Compound  System  Theory  Remark  Elastic constant C44 [GPa]  Elastic constant C55 [GPa]  Elastic constant C66 [GPa]
polar orthorhombic (Pca21) ZrO2 with Ge on 6.25% of the cation sites and uncompensated vacancies on 1.56% of the O sites  stress-free, one quasi-random Zr30Ge2O63 cell, single domain, axis 1 the long one and 3 along the polarization as counted from fluorite  hybrid DFT (HSE06)  not checked against measurements  79  63  100